PBEsol on HSE06 geometries predicts that a beryllium-vacancy complex in diamond (C) (charge -1, spin 1/2, about Cs symmetry, nucleus: C with 3 C at 1.51 to 1.53 Å and 1 Be at 1.74 Å, 4.02 Å from the atom with the most spin) has an isotropic HFCC for ¹³C of 43.8 MHz, a ¹³C anisotropic hyperfine parameter b (A∥ = a + 2b) of 10.1 MHz and a Voronoi spin population of the atom of 0.085 electrons.

DD-PBE0 on HSE06 geometries predicts that a manganese dopant on a silicon site in zinc-blende SiC (3C polytype, charge +1, spin 1, about Td symmetry, nucleus: C with 3 Si at 1.91 Å and 1 Mn at 1.92 Å, 1.92 Å from the atom with the most spin, mean of 4 alike) (remark: may be spin-contaminated) has an isotropic HFCC for ¹³C of -21.8 MHz, a ¹³C anisotropic hyperfine parameter b (A∥ = a + 2b) of -3.70 MHz and a Voronoi spin population of the atom of -0.109 electrons.